DFT results

MgB2SeS3 in Cm, #8; HSE06 (remark: doubtful: it includes the strain energy of another functional's geometry); E_mix (ref. MgB2S4 and MgB2Se4, both I4/m) 3.152 meV per atom
MgB2Se3S in Cm, #8; B3LYP+SOC (remark: doubtful: it includes the strain energy of another functional's geometry); E_mix (ref. MgB2S4 and MgB2Se4, both I4/m) 3.963 meV per atom